Simulation summary

[rev-vdW-DF2] CH3C(CH3)OH* → CH3C(CH3)O* + H* on Ru(0001) (remark: not checked against measurements): energy change of the surface reaction, each species adsorbed on its own = -0.54 eV
[r²SCAN] amorphous InGaZnO4, H atom (of a hydroxyl; nearest O at 0.981 and 1.98 Å; its O has Ga at 1.95 Å (which has 4 O), Ga at 2.07 Å (5 O), In at 2.53 Å (6 O)) at interstitial H (charge -1; as a hydroxyl; nearest metals Ga at 2.5 Å, Ga at 2.5 Å, Zn at 2.6 Å, Zn at 3.0 Å and In at 3.3 Å) (remark: such values missed their lab check, which had only other elements; a learned potential made the glass; it may ionize in a larger cell; metals trap two of the electrons, and in HSE06 such forms are almost never as stable as charge +1; includes a lasting rearrangement of the glass): NQCC C_Q for ²H = 0.250 MHz, electric field gradient asymmetry parameter = 0.09
[r2SCAN on HSE06 geometries] beta-Si3N4, Si(N) defect, charge +2, spin 1/2, on the N site with 3 Si at a mean 1.73 Å, about C1 symmetry, nucleus: Si with 3 N at 1.69 to 1.72 Å and 1 Si at 2.21 Å, 2.21 Å from the atom with the most spin: net spin within the atom's Voronoi cell = 0.026 electrons
[r2SCAN-D4//ωB97X-D3(BJ)] gaseous WCp, name: (cyclopentadienyl)tungsten (remark: not checked against measurements; a ground state's spin is unsure; a structure keeps a stray imaginary mode): vertical ionization energy = 6.24 eV, EA_vert = 0.75 eV, adiabatic electron affinity (AEA) = 0.79 eV
[CCSD(T)//ωB97X-D3(BJ)] gas-phase ligand-exchange reaction TiF4 + AlH3 → TiHF3 + AlH2F (remark: not checked against measurements): ΔH_rxn at 298 K = 3.2 kJ mol⁻¹
[r2SCAN+rVV10] bare Si(100) slab with p(2×2) dimer buckling, surface Si atom (bonded to 3 Si, and to Al of the adsorbate; 0.2 Å below the adsorbate-free surface's top heavy atom) beside intact adsorbed AlMe2Cl, adsorption density 0.85 nm⁻² (remark: partly dissociated, with a bond stretched by over 18%; at best metastable, as a reacted form is lower): smallest bond length d(Si–Si) = 2.36 angstrom, maximum Si–Si bond length = 2.40 angstrom, Si–Al(ads) bond length = 2.50 angstrom
[BEEF-vdW on rev-vdW-DF2 geometries] bare W(110), ordered monolayer of the phosphonic acid C12H27O3P (R-PO(OH)2 → RPO3* + H2, R = dodecyl), 4.72 molecules per nm², 1 per cell (remark: not checked against measurements): energy change per molecule on reaction of the gas with the uncoated surface (negative if energy is released) = -3.72 eV, work function of the unfunctionalized surface = 5.07 eV
[r2SCAN+rVV10//rev-vdW-DF2] Rh(CH2CHCH)(CO)2 adsorbed on Si-terminated MnP-type RhSi(011) (axes b < a < c) (remark: the same calculation in rev-vdW-DF2 missed its lab check): E_f (vs. Rh(s), CH4(g), H2O(g), H2(g)) = 5.77 eV
[r2SCAN+rVV10] HfO2 (001) facet (monoclinic, aminated, bridging NH2 density 3.8 nm⁻², bridging OH density 3.8 nm⁻²) after an areal HCl uptake of 5.7 nm⁻², A = 1.05 nm² per surface cell (remark: a rebuilt layer, which a real surface needn't reach; the starting surface has a lower form): average Bader charge on added Cl atoms coordinated to 2 Hf = -0.70 e, r(Cl-Hf), average bond length for added Cl atoms bonded to 2 Hf = 2.636 angstrom
[r2SCAN-D4//ωB97X-D3(BJ)] the gas-phase dissociative ionization e⁻ + TeCl(SMe) → TeCl + SMe⁺ + 2 e⁻ (remark: not checked against measurements): thermochemical threshold at 0 K = 11.29 eV
[HSE] Al7InN8 (Cm, no. 8), Co(In) defect, atomically ordered alloy (remark: less sure for a partly filled d or f shell; the host's gap may be too narrow; this method missed its lab check): donor level (+1/0) above Ev = 0.51 eV, donor level (+1/0) below Ec = 4.04 eV, acceptor level (0/−1) above Ev = 2.08 eV, acceptor level (0/−1) below Ec = 2.47 eV
[PBE0-D3(BJ)//ωB97X-D3(BJ)] gaseous PFCl2, name: dichlorofluorophosphine: vertical ionization energy = 10.68 eV